* Si(100)-(2×1) with one Cl on each dimer atom and adsorbed HfBr₄, coverage 0.85 per nm², intact: r²SCAN+rVV10 (remark: at best metastable, as a reacted form is lower in r2SCAN+rVV10) d_min(Hf_ads···Cl_surf), nonbonded 3.87 Å, largest change in Br-Hf bond length on adsorption 0.007 Å